Computed values

LDA gives PbSn3SeS3 (Cm, #8) (remark: doubtful: it includes the strain energy of another functional's geometry) an energy of mixing from PbSn3S4 and PbSn3Se4 in the Pm structure of 6.710 meV/atom.